Within transition-state theory on r²SCAN+rVV10 with PBEsol's prefactor, a Sn adatom on Ru(10-10) (remark: this method missed its lab check on barriers; the slab's magnetism may be an artefact) is found to have a rate per path of hopping in the easiest direction (25 °C) of 2.2e+07 s⁻¹, a rate per path of hopping in the easiest direction (100 °C) of 2.4e+08 s⁻¹, a rate per path of hopping in the easiest direction (250 °C) of 3.6e+09 s⁻¹ and a rate per path of hopping in the easiest direction (400 °C) of 1.6e+10 s⁻¹.
Within transition-state theory on PBEsol, a single C adatom on Rh(111) (remark: the same calculation in r2SCAN+rVV10 missed its lab check on barriers) is found to have a rate per path of hopping in the easiest direction (25 °C) of 4.1 s⁻¹, a rate per path of hopping in the easiest direction (100 °C) of 1300 s⁻¹, a rate per path of hopping in the easiest direction (250 °C) of 910000 s⁻¹ and a rate per path of hopping in the easiest direction (400 °C) of 3.5e+07 s⁻¹.
a single Ag adatom on bare α-quartz SiO2(0001), closed by siloxane bridges was studied in transition-state theory on rev-vdW-DF2 (remark: the same calculation in r2SCAN+rVV10 missed its lab check on barriers; the search for paths was incomplete; the prefactor is assumed, and may be tenfold off; only a scale, as the barrier is under 3 kT), where its rate per path of hopping in the easiest direction (25 °C) equals 1.9e+12 s⁻¹, its rate per path of hopping in the easiest direction (100 °C) equals 3.1e+12 s⁻¹, its rate per path of hopping in the easiest direction (250 °C) equals 5.6e+12 s⁻¹ and its rate per path of hopping in the easiest direction (400 °C) equals 8.4e+12 s⁻¹.
a single Co adatom on Cu(111) with Mg in a quarter of its top layer was studied in transition-state theory on r²SCAN+rVV10 (remark: not checked against measurements; the added element's arrangement is assumed), where its rate per path of hopping in the easiest direction (25 °C) equals 6.8 s⁻¹, its rate per path of hopping in the easiest direction (100 °C) equals 1600 s⁻¹, its rate per path of hopping in the easiest direction (250 °C) equals 860000 s⁻¹ and its rate per path of hopping in the easiest direction (400 °C) equals 2.8e+07 s⁻¹.
an Au adatom on W(211) was studied in transition-state theory on PBEsol (remark: the same calculation in r2SCAN+rVV10 missed its lab check on barriers), where its rate per path of hopping in the easiest direction (25 °C) equals 3.7e+06 s⁻¹, its rate per path of hopping in the easiest direction (100 °C) equals 4.2e+07 s⁻¹, its rate per path of hopping in the easiest direction (250 °C) equals 6.7e+08 s⁻¹ and its rate per path of hopping in the easiest direction (400 °C) equals 3.1e+09 s⁻¹.
Within transition-state theory on rev-vdW-DF2 with r²SCAN+rVV10's prefactor, a single Ag adatom on clean MgO(100) (remark: the same calculation in r2SCAN+rVV10 missed its lab check on barriers) is found to have a rate per path of hopping in the easiest direction (25 °C) of 5.3e+09 s⁻¹ and a rate per path of hopping in the easiest direction (100 °C) of 1.4e+10 s⁻¹.
Within transition-state theory on r²SCAN+rVV10, a single F adatom on clean NiAl(110) (remark: this method missed its lab check on barriers) is found to have a rate per path of hopping in the easiest direction (25 °C) of 7.5e+10 s⁻¹.
a single Bi adatom on clean GaN(10-10) was studied in transition-state theory on r²SCAN+rVV10 (remark: this method missed its lab check on barriers; the search for paths was incomplete; a saddle lies slightly off the traced path; assumes that the spin changes freely along the path), where its rate per path of hopping in the easiest direction (25 °C) equals 0.043 s⁻¹, its rate per path of hopping in the easiest direction (100 °C) equals 23 s⁻¹, its rate per path of hopping in the easiest direction (250 °C) equals 31000 s⁻¹ and its rate per path of hopping in the easiest direction (400 °C) equals 1.7e+06 s⁻¹.
an isolated Pt adatom on Co(0001) under 1.5% biaxial compressive strain was studied in transition-state theory on RPBE (remark: not checked against measurements; only a scale, as the barrier is under 3 kT), where its rate per path of hopping in the easiest direction (250 °C) equals 8.3e+10 s⁻¹ and its rate per path of hopping in the easiest direction (400 °C) equals 1.6e+11 s⁻¹.
Within transition-state theory on PBEsol with r²SCAN+rVV10's prefactor, an isolated Mo adatom on Al(111) with 25% Ru in the top layer (remark: not checked against measurements; a lower route may have been missed; a lower site may have been missed; the adatom is metastable, as it's lower once it enters or rearranges the surface; the adatom is partly embedded, or the surface buckles under it; functionals disagree on its spin; the added element's arrangement is assumed) is found to have a rate per path of hopping in the easiest direction (25 °C) of 1.4e-32 s⁻¹, a rate per path of hopping in the easiest direction (100 °C) of 1.4e-23 s⁻¹, a rate per path of hopping in the easiest direction (250 °C) of 2.5e-13 s⁻¹ and a rate per path of hopping in the easiest direction (400 °C) of 1.2e-07 s⁻¹.
Within transition-state theory on r²SCAN+rVV10, a Zr adatom on Pt(100) (remark: this method missed its lab check on barriers) is found to have a rate per path of hopping in the easiest direction (25 °C) of 8.3e-13 s⁻¹, a rate per path of hopping in the easiest direction (100 °C) of 7.1e-08 s⁻¹, a rate per path of hopping in the easiest direction (250 °C) of 0.030 s⁻¹ and a rate per path of hopping in the easiest direction (400 °C) of 40 s⁻¹.
Within transition-state theory on PBEsol with r²SCAN+rVV10's prefactor, an isolated Ga adatom on Cl-passivated Si(111) with one Cl per top-layer Si atom (remark: the same calculation in r2SCAN+rVV10 missed its lab check on barriers) is found to have a rate per path of hopping in the easiest direction (25 °C) of 2.4e+09 s⁻¹, a rate per path of hopping in the easiest direction (100 °C) of 8.9e+09 s⁻¹ and a rate per path of hopping in the easiest direction (250 °C) of 4.1e+10 s⁻¹.
Within transition-state theory on RPBE with PBEsol's prefactor, a Cr adatom on Hf(0001) (remark: the same calculation in r2SCAN+rVV10 missed its lab check on barriers; the search for paths was incomplete; the slab's magnetism may be an artefact; only a scale, as the barrier is under 3 kT) is found to have a rate per path of hopping in the easiest direction (25 °C) of 1.9e+11 s⁻¹, a rate per path of hopping in the easiest direction (100 °C) of 3e+11 s⁻¹, a rate per path of hopping in the easiest direction (250 °C) of 5.1e+11 s⁻¹ and a rate per path of hopping in the easiest direction (400 °C) of 6.7e+11 s⁻¹.
a single Cl adatom on 1L h-BN was studied in transition-state theory on r²SCAN+rVV10 (remark: this method missed its lab check on barriers), where its rate per path of hopping in the easiest direction (25 °C) equals 1.2e+08 s⁻¹, its rate per path of hopping in the easiest direction (100 °C) equals 9.3e+08 s⁻¹, its rate per path of hopping in the easiest direction (250 °C) equals 9.5e+09 s⁻¹ and its rate per path of hopping in the easiest direction (400 °C) equals 3.4e+10 s⁻¹.
an Os adatom on Pd(111) was studied in transition-state theory on r²SCAN+rVV10 with PBEsol's prefactor (remark: this method missed its lab check on barriers; functionals disagree on its spin; the slab's magnetism may be an artefact; only a scale, as the barrier is under 3 kT), where its rate per path of hopping in the easiest direction (250 °C) equals 1.4e+11 s⁻¹ and its rate per path of hopping in the easiest direction (400 °C) equals 2.7e+11 s⁻¹.
Within transition-state theory on rev-vdW-DF2 with r²SCAN+rVV10's prefactor, a single Si adatom on clean InAs(110) (remark: the same calculation in r2SCAN+rVV10 missed its lab check on barriers; the adatom is metastable, as it's lower once it enters or rearranges the surface) is found to have a rate per path of hopping in the easiest direction (25 °C) of 2200 s⁻¹, a rate per path of hopping in the easiest direction (100 °C) of 180000 s⁻¹, a rate per path of hopping in the easiest direction (250 °C) of 2.5e+07 s⁻¹ and a rate per path of hopping in the easiest direction (400 °C) of 4e+08 s⁻¹.
a Pd adatom on Ag(100) was studied in transition-state theory on PBEsol with r²SCAN+rVV10's prefactor (remark: the same calculation in r2SCAN+rVV10 missed its lab check on barriers), where its rate per path of hopping in the easiest direction (25 °C) equals 0.0041 s⁻¹, its rate per path of hopping in the easiest direction (100 °C) equals 4.0 s⁻¹, its rate per path of hopping in the easiest direction (250 °C) equals 10000 s⁻¹ and its rate per path of hopping in the easiest direction (400 °C) equals 790000 s⁻¹.
Within transition-state theory on PBEsol with r²SCAN+rVV10's prefactor, an isolated Co adatom on Ta(110) with 25% Pb in the top layer (remark: not checked against measurements; the adatom is metastable, as it's lower once it enters or rearranges the surface; functionals disagree on its spin; the added element's arrangement is assumed) is found to have a rate per path of hopping in the easiest direction (25 °C) of 2.8e-13 s⁻¹, a rate per path of hopping in the easiest direction (100 °C) of 3.2e-08 s⁻¹, a rate per path of hopping in the easiest direction (250 °C) of 0.018 s⁻¹ and a rate per path of hopping in the easiest direction (400 °C) of 29 s⁻¹.
an isolated Co adatom on Mo(110) with 25% Cu in the top layer was studied in transition-state theory on PBEsol (remark: not checked against measurements; functionals disagree on its spin; the added element's arrangement is assumed; the prefactor is assumed, and may be tenfold off), where its rate per path of hopping in the easiest direction (25 °C) equals 0.82 s⁻¹, its rate per path of hopping in the easiest direction (100 °C) equals 400 s⁻¹, its rate per path of hopping in the easiest direction (250 °C) equals 500000 s⁻¹ and its rate per path of hopping in the easiest direction (400 °C) equals 2.8e+07 s⁻¹.
Within transition-state theory on RPBE with r²SCAN+rVV10's prefactor, a Sn adatom on Au(111) (remark: the same calculation in r2SCAN+rVV10 missed its lab check on barriers) is found to have a rate per path of hopping in the easiest direction (25 °C) of 5.7e+10 s⁻¹.
Within transition-state theory on rev-vdW-DF2, In adatom on bare TiN(111), Ti-terminated (remark: the same calculation in r2SCAN+rVV10 missed its lab check on barriers; the search for paths was incomplete; the program warned about an electronic state) is found to have a rate per path of hopping in the easiest direction (25 °C) of 4.2e+10 s⁻¹.
Within transition-state theory on r²SCAN+rVV10, an In adatom on Ir(100) (remark: this method missed its lab check on barriers) is found to have a rate per path of hopping in the easiest direction (25 °C) of 660 s⁻¹, a rate per path of hopping in the easiest direction (100 °C) of 61000 s⁻¹, a rate per path of hopping in the easiest direction (250 °C) of 1.1e+07 s⁻¹ and a rate per path of hopping in the easiest direction (400 °C) of 1.9e+08 s⁻¹.
Within transition-state theory on r²SCAN+rVV10, Al adatom on monolayer WS2, biaxial tensile strain ε = 3%, single-adatom limit (remark: this method missed its lab check on barriers; the program warned about an electronic state; may depend on the cell and k-mesh) is found to have a rate per path of hopping in the easiest direction (25 °C) of 8.3e+07 s⁻¹, a rate per path of hopping in the easiest direction (100 °C) of 7.3e+08 s⁻¹, a rate per path of hopping in the easiest direction (250 °C) of 8.9e+09 s⁻¹ and a rate per path of hopping in the easiest direction (400 °C) of 3.5e+10 s⁻¹.
Within transition-state theory on HSE06//r²SCAN+rVV10 with r²SCAN+rVV10's prefactor, Ti adatom on monolayer WSe2, biaxial tensile strain ε = 1.5%, single-adatom limit (remark: the same calculation in r2SCAN+rVV10 missed its lab check on barriers) is found to have a rate per path of hopping in the easiest direction (25 °C) of 3.9e+08 s⁻¹, a rate per path of hopping in the easiest direction (100 °C) of 3.4e+09 s⁻¹, a rate per path of hopping in the easiest direction (250 °C) of 3.9e+10 s⁻¹ and a rate per path of hopping in the easiest direction (400 °C) of 1.5e+11 s⁻¹.